Relaxed structures from a DFT study of these cases:
- N on O's site with added H near the interface of amorphous HfO2 on amorphous In3GaZn2O8
- N on O's site near the interface of amorphous HfO2 on amorphous In3GaZn2O8

They can include metastable forms and reference structures, such as a clean host or a free molecule. Learned potentials proposed many of the starting structures, and made any amorphous part.

A periodic cell (Ga10HHf40In30NO159Zn20, charge +4), relaxed in r2SCAN:
261
Lattice="11 0 0 0 11 0 0 0 26.6804" pbc="T T T"
O 4.354 5.711 0.331
In 1.724 9.226 0.258
O 5.085 10.951 0.5
Ga 0.833 4.048 0.72
O 3.47 8.228 0.736
In 9.625 1.79 0.915
O 10.51 5.362 0.887
Zn 5.06 1.813 1.056
O 0.405 7.75 1.133
O 6.993 5.259 1.416
Zn 6.915 7.355 1.415
O 7.417 9.618 1.488
O 8.857 7.308 1.669
In 9.636 9.358 1.772
O 0.58 2.589 1.894
O 0.72 10.171 1.921
In 1.879 0.924 1.988
O 1.944 5.002 1.984
In 4.869 9.465 1.959
In 3.656 6.475 2.103
Zn 7.221 0.36 2.301
In 8.878 5.195 2.291
O 9.251 0.369 2.438
O 3.576 2.118 2.42
Zn 5.88 4.062 2.388
Ga 0.74 6.412 2.397
O 6.396 2.213 2.498
O 9.148 3.151 2.761
O 5.394 7.566 2.769
O 3.146 10.378 2.951
Zn 3.015 3.757 3.271
O 2.122 7.266 3.34
O 4.597 4.976 3.481
O 10.527 5.801 3.641
O 5.783 10.641 3.583
In 1.581 9.195 3.709
Zn 4.262 0.834 3.818
Zn 7.731 2.404 3.898
In 0.013 3.413 3.933
O 10.296 9.065 3.908
O 0.737 1.284 4.208
O 7.908 5.565 4.23
In 10.005 0.134 4.442
In 9.227 7.328 4.547
In 5.797 6.496 4.611
O 8.026 0.607 4.842
O 1.896 3.835 4.842
O 7.275 7.993 5.005
In 6.655 9.872 5.335
O 3.54 1.296 5.514
O 7.105 3.042 5.648
O 9.843 3.643 5.655
Ga 8.143 4.594 5.832
O 3.939 6.87 5.821
O 1.9 9.261 5.804
In 1.557 1.23 6.168
In 2.724 5.18 6.187
O 6.334 5.389 6.344
O 9.988 7.753 6.433
O 10.681 0.142 6.507
O 4.818 9.661 6.496
Ga 3.392 8.45 6.577
In 7.782 1.361 6.788
Zn 0.171 9.223 6.754
Ga 4.3 0.394 6.92
Zn 5.57 3.511 6.881
O 7.636 10.304 7.187
O 5.71 1.442 7.4
O 1.117 5.557 7.417
O 3.86 4.096 7.549
O 8.8 5.208 7.536
In 10.688 4.016 7.585
O 0.881 2.309 7.887
Zn 6.418 6.353 7.89
Ga 9.316 6.957 7.883
O 2.808 0.369 7.984
O 9.067 2.197 8.11
O 2.988 8.155 8.427
In 10.455 0.69 8.744
O 7.741 7.57 8.694
O 0.262 9.602 8.669
O 6.35 3.618 8.892
Zn 1.532 6.731 8.886
In 7.343 9.687 9.095
Zn 5.741 1.74 9.349
Zn 2.199 2.073 9.286
O 10.546 7.055 9.289
In 2.219 9.941 9.435
In 8.277 3.518 9.628
In 4.377 4.429 9.57
O 5.475 6.258 9.555
O 10.25 4.349 9.739
O 4.005 2.326 9.984
O 9.174 10.289 10.006
O 6.473 0.248 10.227
O 1.116 0.602 10.237
O 2.839 5.928 10.196
Ga 10.478 8.849 10.29
In 4.099 7.677 10.39
O 6.126 8.753 10.645
O 9.403 2.049 10.696
Ga 9.934 5.952 10.727
O 1.292 8.304 10.836
In 7.062 6.934 10.86
O 3.7 9.706 10.952
O 1.758 3.095 11.137
O 8.185 5.214 11.224
O 9.129 7.696 11.263
O 6.841 2.923 11.415
Ga 5.399 10.329 11.51
In 8.868 0.472 11.839
In 10.779 3.168 11.777
In 3.548 2.127 12.044
O 4.092 4.168 12.033
In 2.127 5.017 11.955
Zn 0.882 0.285 12.11
O 10.969 5.339 12.142
O 10.61 9.765 12.247
O 5.261 6.816 12.319
N 7.005 2.171 12.384
O 5.315 1.039 12.51
In 1.19 8.304 12.898
O 10.586 1.456 13.036
O 7.722 10.247 13.023
H 6.632 2.733 13.206
Ga 5 5.215 13.203
Zn 8.043 5.156 13.223
In 9.027 8.587 13.182
O 2.415 0.821 13.29
O 2.143 6.432 13.486
O 5.138 9.77 13.461
O 1.12 3.729 13.815
O 6.447 4.277 13.813
O 7.635 7.16 13.858
Zn 5.81 7.96 13.869
O 10.588 7.462 13.974
Hf 6.288 0.321 14.313
O 9.396 4.437 14.34
Zn 3.367 10.302 14.268
Hf 0.155 5.543 14.414
O 2.277 8.713 14.627
Hf 1.015 1.896 14.683
O 4.286 5.303 14.918
O 5.198 1.965 15.098
O 0.568 10.781 15.281
O 7.997 0.479 15.387
Hf 3.108 6.941 15.39
Zn 9.828 0.313 15.566
O 4.904 7.952 15.591
Zn 8.3 6.721 15.664
O 10.397 2.252 15.757
Hf 5.752 3.942 15.805
O 1.546 5.736 15.966
O 2.368 2.323 16.117
O 5.698 10.694 16.109
O 10.016 5.922 16.211
O 3.083 10.714 16.183
O 7.437 2.855 16.376
Hf 9.268 3.842 16.417
O 6.873 5.503 16.4
Hf 1.433 9.643 16.745
Hf 4.242 1.224 16.805
O 7.658 8.059 16.912
O 2.49 7.835 17.24
Hf 5.771 8.899 17.179
O 4.502 3.463 17.302
Hf 7.694 1.01 17.367
O 10.784 8.277 17.365
O 9.48 10.724 17.537
O 0.091 4.077 17.565
Hf 0.607 6.387 17.716
Hf 1.998 3.322 17.841
O 5.85 1.295 18.234
O 8.619 4.658 18.153
O 9.162 2.078 18.264
Hf 9.018 8.829 18.313
Hf 7.052 5.989 18.383
O 5.316 7.364 18.406
O 1.282 10.661 18.442
O 4.464 9.869 18.494
O 7.203 10.077 18.474
O 3.3 1.859 18.619
O 2.143 5.143 18.727
O 0.857 2.138 19.072
Hf 10.461 0.58 19.231
O 5.953 4.768 19.321
Hf 10.032 3.683 19.442
O 8.344 7.215 19.435
Hf 3.62 8.13 19.437
Hf 5.165 2.977 19.451
O 10.653 5.848 19.494
O 1.489 7.692 19.709
O 10 9.534 19.932
Hf 5.862 10.677 20.033
Hf 2.472 0.67 20.09
O 6.785 2.384 20.442
O 4.48 1.025 20.686
O 9.796 1.94 20.687
O 8.646 4.513 20.678
Hf 1.516 5.751 20.664
O 3.622 6.533 20.659
O 2.688 9.699 20.724
O 5.044 9.005 20.887
O 0.608 0.179 20.98
O 0.442 3.982 21.039
O 4.264 3.669 21.142
Hf 9.271 6.339 21.156
Hf 0.682 9.058 21.186
O 7.289 10.618 21.37
O 2.269 1.916 21.705
O 0.093 6.969 21.848
Hf 7.465 3.427 21.95
Hf 0.282 2.122 22.098
O 7.992 7.597 22.064
Hf 4.397 5.471 22.251
O 6.411 5.157 22.377
O 2.247 5.611 22.545
Hf 3.879 9.111 22.614
Hf 4.126 2.126 22.66
Hf 8.178 9.507 22.667
O 1.938 8.546 22.809
O 10.199 9.375 22.761
O 4.184 0.009 23.098
O 8.877 5.369 23.06
O 6.179 2.317 23.212
O 8.897 2.594 23.23
O 4.788 7.347 23.265
O 4.029 4.018 23.631
O 0.588 0.643 23.71
O 0.439 3.225 23.81
Hf 7.262 6.557 23.802
Hf 1.354 6.844 23.844
O 8.614 10.893 24.238
O 7.269 8.614 24.268
Hf 9.723 4.176 24.522
O 3.205 1.799 24.552
Hf 7.519 1.67 24.655
Hf 10.5 10.213 24.678
O 6.127 0.158 24.904
O 10.927 5.881 24.895
O 3.731 9.167 24.851
O 5.751 5.767 24.984
O 2.802 6.277 25.062
O 0.577 8.466 25.239
Hf 4.125 0.087 25.256
Hf 1.174 1.855 25.263
O 8.038 3.478 25.454
O 8.402 6.233 25.5
Hf 3.858 4.284 25.605
Hf 4.491 7.353 25.598
Hf 7.271 9.87 26.086
O 10.852 0.513 26.193
O 10.592 3.085 26.179
O 9.279 9.108 26.223
O 2.168 3.472 26.272
Zn 6.766 4.655 26.281
Hf 10.038 7.076 26.344
O 5.292 3.121 26.365
O 2.394 0.283 26.516
O 7.925 0.931 26.616
O 6.04 8.256 26.57

A periodic cell (Ga10HHf40In30NO159Zn20, charge +4), relaxed in r2SCAN:
261
Lattice="11 0 0 0 11 0 0 0 26.6804" pbc="T T T"
O 7.887 0.922 0.051
O 4.347 5.724 0.337
In 1.71 9.252 0.276
O 5.056 0.012 0.545
Ga 0.841 4.083 0.749
O 3.455 8.248 0.733
O 10.499 5.394 0.916
In 9.636 1.828 0.961
Zn 4.993 1.895 1.056
O 0.368 7.795 1.154
O 6.985 5.334 1.437
Zn 6.915 7.428 1.466
O 7.421 9.591 1.494
O 8.844 7.339 1.644
In 9.66 9.379 1.799
O 0.56 2.622 1.928
O 0.723 10.205 1.946
In 1.858 0.957 2.03
O 1.925 5.04 2.015
In 4.803 9.495 1.963
Zn 7.178 0.433 2.086
In 3.647 6.489 2.11
In 8.869 5.241 2.337
O 3.542 2.175 2.408
Zn 5.901 4.119 2.423
Ga 0.722 6.455 2.421
O 9.193 0.379 2.471
O 6.373 2.259 2.513
O 9.103 3.18 2.778
O 5.371 7.608 2.77
O 3.133 10.421 2.995
Zn 3.002 3.793 3.324
O 2.114 7.321 3.317
O 4.588 5.003 3.485
O 5.821 10.718 3.474
O 10.499 5.879 3.675
Zn 4.301 0.896 3.781
In 1.564 9.231 3.769
Zn 7.702 2.368 3.949
O 10.281 9.085 3.91
In 10.967 3.414 3.963
O 0.674 1.293 4.236
O 7.877 5.611 4.245
In 9.947 0.124 4.513
In 5.763 6.557 4.651
In 9.232 7.374 4.655
O 1.842 3.866 4.859
O 7.263 8.059 4.923
O 8.008 0.682 4.96
In 6.638 9.936 5.276
O 3.531 1.418 5.423
O 7.069 3.065 5.692
O 9.802 3.665 5.665
Ga 8.11 4.625 5.83
O 3.881 6.894 5.753
O 1.878 9.193 5.835
In 1.548 1.352 6.173
In 2.632 5.255 6.202
O 4.739 9.741 6.319
O 6.275 5.424 6.354
O 10.701 0.1 6.521
O 9.897 7.969 6.53
Ga 3.409 8.452 6.597
Ga 4.247 0.457 6.824
Zn 5.509 3.571 6.816
In 7.647 1.393 6.98
Zn 0.299 9.22 6.955
O 7.44 10.33 7.177
O 5.559 1.603 7.404
O 8.772 5.356 7.434
O 3.839 4.176 7.482
O 1.042 5.571 7.461
In 10.566 4.04 7.664
O 2.717 0.428 7.823
O 0.833 2.335 7.923
Ga 9.12 7.112 7.907
O 9.072 2.325 8.119
Zn 6.465 6.035 8.138
O 2.999 8.111 8.428
In 10.361 0.608 8.57
O 7.531 7.587 8.748
O 6.36 4.032 8.774
O 0.544 9.773 8.867
Zn 1.391 6.703 8.988
In 7.03 9.722 9.086
Zn 2.119 2.075 9.335
O 10.383 7.064 9.25
Zn 5.402 1.33 9.409
In 2.651 9.994 9.42
In 4.367 4.447 9.539
O 7.238 0.988 9.625
O 4.86 10.425 9.611
In 8.057 3.391 9.719
O 9.1 10.039 9.746
O 10.077 4.316 9.775
O 5.37 6.376 9.76
O 3.985 2.451 9.899
O 2.708 5.65 10.167
Ga 10.539 8.809 10.258
O 10.4 1.226 10.566
In 3.768 7.41 10.554
O 2.221 0.548 10.712
O 1.266 7.85 10.718
Ga 9.835 5.958 10.775
In 7.009 7.106 11.041
O 6.572 9.126 11.107
O 1.642 3.039 11.152
O 8.024 5.29 11.217
In 8.471 0.533 11.256
O 9.153 7.681 11.331
In 10.621 3.084 11.614
O 3.446 9.159 11.56
Ga 5.082 10.149 11.584
N 8.461 2.704 11.724
Zn 0.738 0.397 11.889
In 3.51 1.94 11.932
O 4.053 4.073 12.112
In 2.042 4.875 12.051
O 10.882 9.665 12.069
O 5.419 0.943 12.238
O 10.878 5.274 12.18
O 5.309 6.851 12.456
In 1.438 8.307 12.767
Zn 8.229 4.272 12.878
H 6.053 3.246 13.102
In 9.191 8.774 13.136
O 8.076 10.639 13.058
O 10.769 1.511 13.17
Ga 4.856 5.263 13.213
O 2.402 6.477 13.409
O 2.556 0.965 13.532
O 6.361 4.036 13.576
O 5.168 9.86 13.621
O 1.214 3.885 13.912
O 10.746 7.523 13.906
O 7.707 7.647 13.994
Zn 5.853 8.057 13.954
Hf 6.361 0.391 14.228
O 9.232 4.619 14.408
Hf 0.088 5.616 14.408
Zn 3.366 10.364 14.358
Zn 9.751 0.725 14.69
Hf 1.2 2.023 14.705
O 2.245 8.772 14.701
O 5.234 1.972 15.047
O 4.408 5.325 14.991
O 8.062 0.427 15.418
Hf 3.121 7.007 15.407
O 0.465 10.985 15.391
Zn 8.321 6.757 15.543
O 10.396 2.454 15.638
O 4.899 7.989 15.65
Hf 5.793 3.901 15.803
O 1.526 5.846 15.937
O 5.797 10.761 16.136
O 2.472 2.431 16.212
O 7.016 5.42 16.325
O 10.011 5.963 16.254
O 3.08 10.768 16.286
O 7.481 2.814 16.358
Hf 9.233 3.905 16.452
Hf 1.337 9.752 16.688
Hf 4.332 1.222 16.838
O 7.639 7.945 17.026
Hf 5.8 8.945 17.193
Hf 7.793 0.941 17.343
O 4.692 3.428 17.335
O 2.492 7.858 17.3
O 10.793 8.31 17.373
O 0.108 4.101 17.601
Hf 0.654 6.454 17.713
O 9.482 10.709 17.676
Hf 1.988 3.335 17.921
O 8.62 4.678 18.243
O 5.938 1.281 18.3
O 9.232 2.11 18.25
Hf 7.064 6.067 18.317
Hf 9.032 8.828 18.338
O 5.301 7.379 18.404
O 4.485 9.899 18.512
O 7.214 10.036 18.494
O 1.286 10.681 18.478
O 3.362 1.897 18.654
O 2.178 5.177 18.741
O 0.889 2.138 19.131
Hf 10.48 0.566 19.259
O 6.008 4.806 19.306
Hf 3.592 8.149 19.38
Hf 5.236 2.991 19.458
Hf 10.063 3.679 19.467
O 10.67 5.869 19.514
O 8.331 7.197 19.481
O 1.473 7.709 19.728
O 10.009 9.487 19.999
Hf 5.895 10.683 20.036
Hf 2.507 0.672 20.082
O 6.838 2.459 20.505
O 4.53 1.044 20.714
O 9.828 1.944 20.727
O 8.716 4.5 20.747
Hf 1.524 5.776 20.669
O 3.617 6.577 20.66
O 2.716 9.7 20.726
O 5.08 9.03 20.906
O 0.645 0.18 21.013
O 0.495 3.987 21.048
O 4.293 3.695 21.137
Hf 9.282 6.358 21.147
Hf 0.699 9.073 21.202
O 7.341 10.664 21.368
O 2.308 1.921 21.711
O 0.093 6.98 21.888
Hf 7.496 3.49 22.023
Hf 0.333 2.131 22.1
O 8.029 7.625 22.1
Hf 4.393 5.495 22.226
O 6.409 5.203 22.384
O 2.26 5.635 22.555
Hf 3.904 9.129 22.599
Hf 4.147 2.145 22.658
Hf 8.202 9.542 22.67
O 1.959 8.56 22.826
O 10.213 9.415 22.803
O 4.195 0.028 23.119
O 8.843 5.354 23.096
O 6.193 2.354 23.268
O 8.876 2.607 23.318
O 4.806 7.363 23.282
O 4.034 4.044 23.622
O 0.607 0.664 23.744
O 0.437 3.239 23.826
Hf 7.248 6.587 23.799
Hf 1.349 6.866 23.84
O 7.256 8.649 24.267
O 8.595 10.917 24.298
O 3.217 1.833 24.57
Hf 9.73 4.183 24.556
Hf 7.495 1.714 24.714
Hf 10.505 10.244 24.703
O 6.124 0.181 24.948
O 10.922 5.901 24.907
O 3.743 9.188 24.865
O 5.751 5.783 24.999
O 2.804 6.293 25.067
Hf 4.116 0.109 25.269
Hf 1.182 1.883 25.291
O 0.578 8.491 25.255
O 8.386 6.27 25.509
O 8.068 3.484 25.563
Hf 3.866 4.298 25.594
Hf 4.478 7.37 25.595
Hf 7.284 9.853 26.044
O 10.834 0.556 26.227
O 10.614 3.116 26.211
O 9.285 9.131 26.236
O 5.324 3.14 26.336
O 2.181 3.499 26.303
Zn 6.781 4.715 26.303
Hf 10.031 7.098 26.347
O 2.381 0.303 26.526
O 6.042 8.281 26.578

A periodic cell (Ga10HHf40In30NO159Zn20, charge +4, net moment 2 μB), relaxed in r2SCAN:
261
Lattice="11 0 0 0 11 0 0 0 26.6804" pbc="T T T"
In 1.715 9.232 0.261
O 4.361 5.795 0.356
O 5.089 10.919 0.472
Ga 0.817 4.062 0.727
O 3.464 8.263 0.748
In 9.617 1.81 0.927
O 10.478 5.362 0.917
Zn 5.009 1.734 1.061
O 0.422 7.739 1.134
O 7.01 5.328 1.415
Zn 6.911 7.392 1.435
O 7.397 9.641 1.495
O 8.864 7.333 1.665
In 9.601 9.372 1.778
O 0.564 2.593 1.91
O 0.676 10.173 1.903
In 1.841 0.917 1.964
Zn 5.718 4.055 2.031
O 1.935 5.035 1.952
In 4.837 9.478 1.966
In 3.624 6.516 2.128
Zn 7.202 0.396 2.284
In 8.854 5.207 2.329
O 9.233 0.38 2.438
O 3.532 2.093 2.41
O 6.372 2.217 2.446
Ga 0.709 6.403 2.41
O 9.122 3.155 2.778
O 5.375 7.593 2.777
O 3.094 10.376 2.946
Zn 3.005 3.769 3.205
O 4.604 4.959 3.381
O 2.075 7.269 3.375
O 5.726 10.668 3.554
O 10.504 5.819 3.674
In 1.514 9.203 3.688
Zn 4.199 0.842 3.821
Zn 7.63 2.459 3.868
O 10.26 9.058 3.917
In 10.96 3.358 3.958
O 0.657 1.241 4.267
O 7.915 5.553 4.272
In 9.914 0.107 4.452
In 5.796 6.449 4.566
In 9.225 7.328 4.597
O 1.842 3.865 4.729
O 7.953 0.627 4.816
O 7.265 7.988 4.924
In 6.573 9.834 5.258
O 3.488 1.266 5.523
O 7.01 3.052 5.632
O 9.769 3.564 5.692
O 3.875 6.874 5.7
O 1.833 9.342 5.785
Ga 8.088 4.567 5.854
In 2.604 5.235 6.05
In 1.525 1.001 6.181
O 6.318 5.434 6.35
O 9.929 7.741 6.534
Ga 3.317 8.423 6.516
O 4.752 9.624 6.478
O 10.589 10.987 6.518
In 7.632 1.338 6.754
Zn 5.421 3.538 6.764
Ga 4.27 0.362 6.921
Zn 0.215 9.118 6.895
O 7.458 10.273 7.115
O 0.977 5.46 7.313
O 5.61 1.492 7.391
O 3.738 4.175 7.415
In 10.669 3.881 7.597
O 8.777 5.113 7.603
O 0.795 2.13 7.919
Ga 9.205 6.898 7.937
O 2.753 0.29 7.96
Zn 6.183 6.208 8.005
O 8.863 2.137 8.175
O 2.754 8.03 8.256
In 10.3 0.582 8.556
O 6.147 3.81 8.74
O 7.584 7.441 8.694
Zn 1.451 6.62 8.758
O 0.377 9.676 8.869
In 7.064 9.483 8.952
Zn 2.174 1.896 9.287
Zn 5.728 1.858 9.322
O 10.524 7.026 9.311
In 8.095 3.742 9.363
In 4.166 4.447 9.465
In 2.421 9.819 9.483
O 8.972 10.099 9.622
O 5.302 6.324 9.697
O 10.124 4.218 9.821
O 3.981 2.404 9.908
O 6.41 0.201 10.019
O 2.59 5.719 10.137
Ga 10.264 8.819 10.19
O 4.349 9.412 10.289
O 10.205 1.29 10.562
In 3.776 7.431 10.66
O 2.168 0.459 10.773
Ga 9.824 5.903 10.796
O 7.391 2.467 10.984
O 7.978 5.219 11.007
O 1.893 8.285 11.02
In 8.31 0.557 11.076
O 1.639 3.061 11.079
In 6.914 6.968 11.051
O 6.833 8.98 11.175
O 9.116 7.606 11.251
Ga 5.484 10.25 11.47
In 10.661 3.05 11.649
Zn 0.579 0.325 11.795
H 6.029 1.735 11.771
In 3.364 1.987 11.913
O 10.667 9.608 11.924
In 2.01 4.911 12.034
O 3.991 4.135 12.077
O 10.881 5.308 12.175
O 5.428 1.159 12.307
Zn 7.29 3.835 12.278
O 5.059 6.888 12.403
In 1.176 8.376 12.934
In 8.932 8.811 13.001
O 7.945 10.788 12.963
O 10.826 1.454 13.154
N 9.012 3.409 13.248
Ga 4.798 5.246 13.272
O 5.11 9.963 13.39
O 2.113 6.482 13.513
O 2.642 1.049 13.599
O 6.337 4.371 13.745
O 1.159 3.887 13.893
O 7.522 7.622 13.873
O 10.509 7.582 13.906
Zn 5.695 8.135 13.869
O 9.237 4.253 14.129
Hf 6.353 0.445 14.316
Hf 0.139 5.688 14.386
Zn 3.36 10.421 14.382
Zn 9.773 0.737 14.746
Hf 1.188 2.035 14.729
O 2.238 8.82 14.69
O 4.238 5.356 15.029
O 5.243 1.989 15.079
O 8.06 0.397 15.433
Hf 3.073 7.03 15.437
O 0.471 10.953 15.368
Zn 8.13 6.771 15.468
O 4.851 8.051 15.6
O 10.435 2.437 15.688
Hf 5.803 3.954 15.763
O 9.778 5.777 15.897
O 1.412 5.957 15.993
O 5.709 10.71 16.059
O 2.474 2.461 16.227
O 7.495 2.834 16.321
O 3.053 10.797 16.305
O 6.911 5.481 16.399
Hf 9.268 3.86 16.549
Hf 1.333 9.783 16.712
Hf 4.312 1.271 16.847
O 7.648 7.979 16.985
Hf 5.798 8.938 17.186
O 4.687 3.45 17.332
O 2.516 7.884 17.319
Hf 7.822 0.981 17.367
O 10.784 8.261 17.374
O 0.138 4.192 17.636
O 9.503 10.73 17.681
Hf 2.006 3.362 17.942
Hf 0.777 6.529 17.882
O 9.249 2.156 18.234
O 8.646 4.709 18.247
O 5.942 1.296 18.254
Hf 9.029 8.832 18.328
Hf 7.07 6.049 18.372
O 5.307 7.386 18.395
O 4.506 9.905 18.509
O 7.216 10.066 18.452
O 1.288 10.7 18.487
O 3.365 1.911 18.668
O 2.245 5.191 18.797
O 0.891 2.163 19.124
Hf 10.497 0.582 19.265
O 5.997 4.832 19.373
Hf 3.65 8.158 19.426
Hf 5.243 3.021 19.457
Hf 10.083 3.716 19.496
O 8.352 7.225 19.48
O 10.7 5.888 19.57
O 1.507 7.683 19.705
O 10.039 9.483 19.98
Hf 5.906 10.711 20.025
Hf 2.518 0.686 20.106
O 6.849 2.424 20.458
O 4.53 1.045 20.711
O 9.835 1.959 20.709
Hf 1.557 5.76 20.748
O 3.636 6.611 20.74
O 2.715 9.703 20.725
O 8.729 4.527 20.76
O 5.092 9.041 20.89
O 0.645 0.186 21.017
O 0.517 3.987 21.069
O 4.313 3.694 21.168
Hf 9.3 6.377 21.182
Hf 0.707 9.078 21.213
O 7.363 10.654 21.337
O 2.31 1.923 21.728
O 0.134 6.976 21.908
Hf 7.49 3.463 21.974
Hf 0.319 2.123 22.118
O 8.007 7.631 22.081
Hf 4.431 5.482 22.283
O 6.441 5.191 22.395
O 2.283 5.609 22.613
Hf 3.916 9.107 22.598
Hf 4.163 2.144 22.675
Hf 8.216 9.539 22.654
O 1.975 8.545 22.82
O 10.236 9.393 22.784
O 4.198 0.009 23.099
O 8.892 5.423 23.107
O 6.214 2.334 23.229
O 8.936 2.619 23.235
O 4.852 7.369 23.287
O 0.619 0.658 23.731
O 4.082 4.026 23.679
O 0.467 3.241 23.825
Hf 7.256 6.61 23.805
Hf 1.362 6.868 23.879
O 8.645 10.922 24.227
O 7.287 8.668 24.264
Hf 9.746 4.19 24.523
Hf 7.564 1.677 24.646
O 3.245 1.814 24.579
Hf 10.516 10.235 24.699
O 3.723 9.165 24.846
O 6.136 0.201 24.907
O 10.934 5.897 24.932
O 5.749 5.783 24.995
O 2.816 6.284 25.093
Hf 4.127 0.078 25.239
O 0.583 8.486 25.248
Hf 1.197 1.876 25.279
O 8.043 3.494 25.449
O 8.379 6.273 25.527
Hf 3.86 4.35 25.649
Hf 4.503 7.384 25.614
Hf 7.268 9.893 26.087
O 10.864 0.544 26.207
O 10.595 3.102 26.187
O 9.283 9.135 26.23
O 2.171 3.5 26.283
Zn 6.882 4.784 26.256
Hf 10.027 7.093 26.374
O 2.399 0.287 26.515
O 7.937 0.945 26.608
O 6.058 8.273 26.559
O 5.249 3.299 26.666
